1. Sn2S3Se (Imm2), Al substituting for Sn (next to 5 S and 1 Se), 12.5% Al: DFT (PBEsol) unit cell dimension a 7.076 angstrom, unit cell dimension b 7.554 angstrom, cell parameter along the c axis 10.42 angstrom, average bond length at the dopant site (6 nearest neighbors) 2.467 angstrom, volume change per atom -2.737 %